DFT results

At the PET-OMat-S (machine-learned potential) level, a Sn-for-Ti substitution (14-fold site) in Ti4GeN2 [No. 63] (substitution level 1/24) shows a substitution energy of 3.6 eV.

At the MACE-MPA-0 (machine-learned potential) level, a Ni-for-Cu substitution in InCuAu [No. 107] (substitution level 1/9) shows a substitution energy of 0.0 eV.